First-principles data

When an O atom (bonded to 3 In and 1 Zn; 3.13 Å from the defect) at an O vacancy (charge 0; the missing O was bonded to 2 In and 1 Zn; nearest metals In at 1.7 Å, In at 2.0 Å, Zn at 2.6 Å, Ga at 3.4 Å and Ga at 3.7 Å) in amorphous InGaZnO$_{4}$ is calculated with LAK on r²SCAN geometries (remark: such values missed their lab check; a learned potential made the glass), the ¹⁷O C_Q is -1.54 MHz. When the reaction Si2H6(g) → SiH3* + SiH3* (dissociative adsorption; SiH3 goes to the Si atom and SiH3 to the Sn atom) at the two atoms of one dimer (bare Si and bare Sn) on otherwise H-covered Si(001)-2×1 (2.36 nm² cell) is calculated with transition-state theory on HSE06-D3(BJ)//r²SCAN+rVV10 (remark: r2SCAN+rVV10 missed its lab check on barriers; one fragment hasn't reached its own site), the base-10 logarithm of the rate constant (s⁻¹) at 800 °C, with the adsorbed state as the initial state is 10.3 and the base-10 logarithm of the rate constant (s⁻¹) at 1000 °C, with the adsorbed state as the initial state is 10.6. When the etch step *IrF3 + *F → IrF4(g) (the Ir is an adatom, and takes F from the terrace) on F-covered Ir(111) (3.9 F atoms per nm² on the terrace) (1.02 nm^2 surface supercell) is calculated with RPBE//r²SCAN+rVV10 (remark: not checked against measurements; a higher saddle may lie on the way; a structure isn't fully relaxed), the barrier height is 0.85 eV and the reverse activation barrier relative to the adsorbed products is 0.22 eV. We ran transition-state theory on r²SCAN+rVV10 on the reaction O-H* + HfCp(NMe2)3 → O-Hf(C5H5)(NMe2)2* + HNMe2 (HfCp(NMe2)3 = (cyclopentadienyl)tris(dimethylamido)hafnium) at a full inhibitor layer of butyltrihydroxysilane (bound by Si(nBu)(OH)3 + H* → SiC4H11O2* + H2O; 2.8 per nm²) on amorphous SiO2 with 4.1 OH per nm² (1.45 nm² cell, gas at 10 Pa) (remark: not checked against measurements; an unconfirmed saddle; one patch of a glass that a learned potential made; the separated products may be too high; the slab has a lower form; with estimated vibrations) and found that its log10 of the net turnover frequency in s⁻¹ at 150 °C, neglecting competing reactions is -9.6, its log10 of the net turnover frequency in s⁻¹ at 250 °C, neglecting competing reactions is -8.7 and its log10 of the net turnover frequency in s⁻¹ at 350 °C, neglecting competing reactions is -8.1.